First-principles data

* La₂Pd₄InAl₃ intermetallic [C222], neutral palladium vacancy (V_Pd) (site 2 of 3), supercell of 30 atoms: r2SCAN electronic DOS in a window of about ±0.4 eV centered on the Fermi energy 0.584 states/eV per atom
* lanthanum indium zinc telluride LaInZnTe₃ [P2₁/m]: HSE06 mean Te NN distance 2.866 angstrom
* LaFe intermetallic [R-3m], (11-20) slab, 3.9 Å thick: r2SCAN (remark: doubtful) surface energy γ 0.99 J m-2
* MgCe₂Cu₂ intermetallic [P4/mbm], substitutional silver impurity at the magnesium site (Ag_Mg), substituted fraction x = 1/6: MGGAC electronic DOS in a window of about ±0.4 eV centered on the Fermi energy 1.020 states/eV per atom, spin polarization near the Fermi level 28.70 %
* CdSnO₃ (cadmium metastannate) [P2₁/m], (010) slab, 6.5 Å thick: r2SCAN valence band maximum below the vacuum level 6.46 eV
* Ag₂CaTeSe₄ [Imma], (110) slab, 8.5 Å thick: PBEsol WF 4.62 eV
* In6AlGa3P4As6 [Pm]: HSE06 crystallographic density D_x 4.959 g/cm³, avg. NN distance r_NN 2.500 angstrom, cell parameter a 7.159 angstrom, length of lattice vector b 4.134 angstrom, c lattice constant 17.12 angstrom, lattice parameter β (conventional cell) 98.01 deg
* Ag₇Al intermetallic [I4/mmm], (100) slab, 6.1 Å thick: HSEsol electronic DOS in a window of about ±0.2 eV centered on the Fermi energy 0.263 states/eV per atom
* IrRh intermetallic [Pmmn], (110) slab, 4.4 Å thick: PBEsol calculated bandgap 0.00 eV
* strontium manganese platinum phosphide Sr₂MnPt₇P₃ [F222], substitutional antimony impurity at the phosphorus site (Sb_P) (4-fold site), substituted fraction x = 1/6: MACE-MPA-0 (machine-learned potential) energy of substitution 1.01 eV
* KTlCl2 [Fm-3m]: r2SCAN m_h* (harmonic average over directions) 1.478 m₀
* GaB₂P₂Sb [P3m1], substitutional arsenic impurity at the phosphorus site (As_P) (next to 3 B and 1 Ga), substituted fraction x = 1/8: HSE06 calculated largest energy gap near the Fermi level 0.924 eV, calculated highest occupied to lowest unoccupied eigenvalue gap 0.924 eV
* uranium ruthenium silicide URu₂Si₂ [I4/mmm], (100) slab, 8.2 Å thick: HSE06 (remark: not the ground state) net magnetic moment μ 0.55 μ_B/atom
* SrAl2Te4 [I422], (100) surface, 8.2 Å film: r2SCAN electron affinity (EA) 3.42 eV
* MgGa [Cmcm], (001) surface, 10.3 Å film: TM WF 4.16 eV
* Mn₃Pt₄Ni₄ intermetallic [Immm]: PBEsol electronic DOS in a window of about ±0.4 eV centered on the Fermi energy 1.354 states/eV per atom, spin polarization near the Fermi level 31.99 %, largest single-site spin moment (m_max) 3.130 μ_B
* Au₅AgGa intermetallic [P4/mmm], neutral silver vacancy (V_Ag), relative to the pure elements, supercell of 28 atoms: r2SCAN+SOC (remark: doubtful: it includes the strain energy of another functional's geometry) energy of formation 0.67 eV
* Hf4Ru3Ir [I4/mmm], (100) surface, 6.8 Å film: HSE06 WF 4.40 eV
* TaRh2Zn [I4/mmm], (100) surface, 8.1 Å film: r2SCAN+SOC surface energy γ 2.52 J m-2
* B20 AlPt [P2₁3], substitutional copper impurity at the platinum site (Cu_Pt), substituted fraction x = 1/16: HSE06 energy of substitution 1.55 eV
* In3Sb2 [P-3m1], (10-10) surface, 12.7 Å film: r2SCAN+SOC (remark: doubtful) electronic DOS in a window of about ±0.2 eV centered on the Fermi energy 0.332 states/eV per atom
* Ge₄TeSe₃ [Pm-3m]: rev-vdW-DF2 Debye temperature from elastic wave velocities 318.3 K
* barium copper phosphide Ba₃Cu₄P₄ [P-3m1], neutral phosphorus vacancy (V_P) (4-fold site), supercell of 33 atoms: r2SCAN mean outward NN displacement Δr around the defect 0.614 angstrom, maximum change in position of a host atom 0.720 angstrom
* NbRh₂Zn intermetallic [I4/mmm], (100) slab, 8.1 Å thick: PBEsol surface energy γ 2.54 J m-2